Computed values

According to r2SCAN+rVV10, initially bare amorphous HfO2, after adsorbing 5.0 HCl per nm² (1.20 nm² cell) (remark: a rebuilt layer, which a real surface needn't reach; one patch of a glass that a learned potential made) has a mean QTAIM (Bader) atomic charge of added Cl bonded to 2 Hf of -0.69 e and an average Cl–Hf distance for added Cl with 2 bonded Hf neighbours of 2.633 Å.
At the r2SCAN+rVV10 level, initially bare Si(100), with buckled dimers (p(2×2)), after adsorbing 5.1 HF per nm² (1.18 nm² cell) (remark: a rebuilt layer, which a real surface needn't reach) shows a mean QTAIM (Bader) atomic charge of added F bonded to 1 Si of -0.88 e and an average F–Si distance for added F with 1 bonded Si neighbours of 1.596 Å.
At the r2SCAN+rVV10 level, H-adsorbed Al(111) (θ = 14.5 H/nm², initially adsorbate-free surface) (0.83 nm² supercell) (remark: a rebuilt layer, which a real surface needn't reach) shows an average Bader charge of added H bonded to 2 Al, at least one of which lies more than 0.6 Å above it of -0.84 e and a ⟨d(H–Al)⟩ for added H with 2-fold Al coordination and at least one bonded Al more than 0.6 Å above it of 1.762 Å.
At the r2SCAN+rVV10 level, initially bare Mo(110), after adsorbing 21.5 F per nm² (0.84 nm² cell) (remark: a rebuilt layer, which a real surface needn't reach) shows a mean QTAIM (Bader) atomic charge of added F bonded to 2 Mo of -0.65 e and an average F–Mo distance for added F with 2 bonded Mo neighbours of 2.065 Å.
At the r2SCAN+rVV10 level, a reorganized amorphous SiO2 surface with fluorine after HF adsorption to a coverage of 4.1 nm⁻² (1.45 nm² supercell) (remark: a rebuilt layer, which a real surface needn't reach; one patch of a glass that a learned potential made) shows a mean QTAIM (Bader) atomic charge of added F bonded to 1 Si of -0.86 e and an average F–Si distance for added F with 1 bonded Si neighbours of 1.572 Å.
According to r2SCAN+rVV10, the initially bare (110) surface of rutile TiO2 after exchanging 7.8 oxygen atoms per square nanometer for 2 chlorine atoms apiece (1.15 nm² supercell) (remark: a rebuilt layer, which a real surface needn't reach; sensitive to the slab's thickness) has a mean QTAIM (Bader) atomic charge of added Cl bonded to 1 Ti of -0.48 e and an average Cl–Ti distance for added Cl with 1 bonded Ti neighbours of 2.200 Å.
According to r2SCAN+rVV10, initially bare Si0.5Ge0.5(100), with buckled dimers (p(2×2)), after adsorbing 4.9 Br per nm² (1.23 nm² supercell) (remark: one random arrangement of the alloy) has a mean QTAIM (Bader) atomic charge of added Br bonded to 1 Si of -0.68 e and an average Br–Si distance for added Br with 1 bonded Si neighbours of 2.228 Å.
At the r2SCAN+rVV10 level, formerly bare c-TaN(100) after exchanging 5.2 N per nm² for Cl at 3 Cl per N (0.77 nm² supercell) (remark: a rebuilt layer, which a real surface needn't reach; r2SCAN+rVV10's magnetism here may be an artefact; the slab may be too thin; the starting surface has a lower form) shows an average Bader charge of added Cl bonded to 2 Ta, at least one of which lies more than 0.6 Å above it of -0.65 e and a ⟨d(Cl–Ta)⟩ for added Cl with 2-fold Ta coordination and at least one bonded Ta more than 0.6 Å above it of 2.484 Å.
At the r2SCAN+rVV10 level, restructured a-Al2O3 with OH groups after adsorption of 3.6 HF molecules per nm² (1.11 nm² supercell) (remark: a rebuilt layer, which a real surface needn't reach; one patch of a glass that a learned potential made) shows a mean QTAIM (Bader) atomic charge of added H bonded to 1 O of 0.64 e and an average H–O distance for added H with 1 bonded O neighbours of 0.979 Å.
According to r2SCAN+rVV10, initially bare monoclinic ZrO2(-111), after replacing 0.8 O per nm² by 2 Br each (1.33 nm² cell) has a mean QTAIM (Bader) atomic charge of added Br bonded to 2 Zr of -0.67 e and an average Br–Zr distance for added Br with 2 bonded Zr neighbours of 2.861 Å.
At the r2SCAN+rVV10 level, S-adsorbed Cu(110) (θ = 1.4 S/nm², initially adsorbate-free surface) (0.72 nm² supercell) shows a mean QTAIM (Bader) atomic charge of added S bonded to 5 Cu of -0.76 e and an average S–Cu distance for added S with 5 bonded Cu neighbours of 2.362 Å.